Simulation summary

Q: What does r2SCAN+rVV10 give for Sc₂CuSi (space group P2₁/m)?
A: The cell volume per atom is 17.9 Å^3/atom.

Q: What does r²SCAN give for CaScHf3N5 (space group P63mc)?
A: The cell volume per atom is 12.2 Å^3/atom.

Task: estimate the r²SCAN result for SrYMgTaO₆ (space group P2₁).
Answer: cell volume per atom 12.2 Å^3/atom

Q: What does r²SCAN give for Y₂Ni₂O₇ (space group Imma)?
A: The cell volume per atom is 10.7 Å^3/atom.